Computed values

Q: What does HSE06 hybrid DFT give for a nitrogen dangling bond with two Ga neighbours and one Al neighbour plus an added H atom, near the interface of Si₃N₄ grown on the polar faces of Al₀.₂₅Ga₀.₇₅N (1.1 Å inside Al₀.₂₅Ga₀.₇₅N from interface 2, Si₃N₄/Al₀.₂₅Ga₀.₇₅N on the (0001̄) N face) (remark: one site in one model; a lower structure may be missing; not checked against measurements)?
A: The energy of reaction for passivation, with the atomic chemical potential fixed by H₂ molecules and EF at the centre of the Al₀.₂₅Ga₀.₇₅N band gap (negative if energy is released) is -2.27 eV.

Task: estimate the HISS result for a complex of one nitrogen vacancy and 2 hydrogen atoms near the interface of Al₂O₃ on GaN(0001) (1.5 Å inside GaN from interface 1, Al₂O₃/GaN on the (0001) Ga face) (remark: one site in one model; the defect moves or rebonds away from this site; includes a wider rearrangement of the stack; the passivant doesn't stay bonded at the defect; its depth differs with its charge; not checked against measurements).
Answer: energy of reaction for passivation, with the atomic chemical potential fixed by H₂ molecules and EF at the centre of the GaN band gap (negative if energy is released) 0.88 eV

Q: What does HSE06 hybrid DFT give for a Si vacancy with added 3 H near the interface of HfO2/SiO2 on Si0.75Ge0.25(001) strained to Si (3.1 Å into the Si0.75Ge0.25 from interface 1, the upper (001) face of Si0.75Ge0.25 against SiO2) (remark: one site in one model; the defect moves or rebonds away from this site; not checked against measurements)?
A: The energy of reaction for passivation, with the atomic chemical potential fixed by H₂ molecules and EF at the centre of the Si₀.₇₅Ge₀.₂₅ band gap (negative if energy is released) is -2.28 eV.

Q: What does HSE06 hybrid DFT give for an O vacancy with added H near the interface of monoclinic HfO2(001) on amorphous SiO2 (0.2 Å into the monoclinic HfO2 from interface 1) (remark: one site in one model; the defect moves or rebonds away from this site; the passivant doesn't stay bonded at the defect; includes a wider rearrangement of the stack; its depth differs with its charge; not checked against measurements)?
A: The passivation reaction energy (negative if exothermic) exchanging atoms with H2 molecules (Fermi level at mid-gap of monoclinic HfO2) is 0.00 eV.

Q: What does HSE06 hybrid DFT give for substitutional N on an O site with added H near the amorphous HfO₂/amorphous InGaZn₄O₇ interface (at a depth of 6.7 Å in amorphous InGaZn₄O₇ from interface 1) (remark: one site in one model; includes a wider rearrangement of the stack; an unsure charge correction; its depth differs with its charge; the passivant doesn't stay bonded at the defect; not checked against measurements)?
A: The ΔE of the passivation reaction with H₂ molecules as reference, EF = midgap of a-InGaZn₄O₇ (ΔE < 0 exothermic) is -2.07 eV.

Task: estimate the r2SCAN meta-GGA result for the H-decorated Ge dangling-bond defect (two Ge-Ge back bonds, one Ge-O back bond) close to the Ge(001)-GeO₂ interface (0.8 angstroms inside the germanium from interface 1) (remark: one site in one model; a lower structure may be missing; not checked against measurements).
Answer: passivation energy relative to H₂ molecules (negative if exothermic) with the Fermi level at Ge midgap -0.56 eV

Q: What does HISS give for the N_Si–H complex near the Si(001)/HfO₂ interface (depth 1.8 Å in the Si, upper (001) face against HfO₂, interface 1) (remark: one site in one model; includes a wider rearrangement of the stack; its depth differs with its charge; not checked against measurements)?
A: The passivation energy relative to H₂ molecules (negative if exothermic) with the Fermi level at Si midgap is -1.46 eV.

Task: estimate the r2SCAN meta-GGA result for B on Si's site with added H near the interface of pseudomorphic Si0.75Ge0.25 on Si(001) (3.4 angstroms inside the silicon from interface 1) (remark: one site in one model; not checked against measurements).
Answer: energy of reaction for passivation, with the atomic chemical potential fixed by H₂ molecules and EF at the centre of the Si₀.₇₅Ge₀.₂₅ band gap (negative if energy is released) 0.74 eV